DFT results

[rSCAN] CoInNi (P3m1, trigonal): N(E) within ~0.4 eV of EF = 0.844 states/eV per atom, largest local magnetic moment (spin contribution) = 1.872 μ_B